{"formula": "CdCu2SiSe3S(230) surface", "sg": "Pmn2_1", "xc": "r²SCAN", "remark": "perhaps lowered by a distortion", "surface energy [J/m2]": 0.3}